When Ba2CuP2O8 (C2/m) is calculated with r²SCAN, the mean Ba Bader volume is 24.7 Å^3, the mean Cu Bader volume is 13.6 Å^3, the mean P Bader volume is 2.9 Å^3 and the mean O Bader volume is 16.2 Å^3.

When Sb5O7F (C2/m) is calculated with r²SCAN+rVV10, the mean Sb Bader volume is 21.1 Å^3, the mean O Bader volume is 13.6 Å^3 and the mean F Bader volume is 17.7 Å^3.